r2SCAN+rVV10 predicts that the reaction Ru(EtCp)2 → C14H17Ru* + H* (by C-H scission; Ru(EtCp)2 = bis(ethylcyclopentadienyl)ruthenium) at a full inhibitor layer of ethanethiol (bound by EtSH → C2H5S* + ½ H2; 6.3 per nm²), less one molecule per cell, on clean (0001) surface of ruthenium (1.57 nm² cell) (remark: an unconfirmed saddle) has a Bader net atomic charge of the reacting Ru at the saddle point of 0.14 e, a Bader net atomic charge of the reacting C at the saddle point of -0.17 e and a Bader net atomic charge of the reacting H at the saddle point of -0.06 e.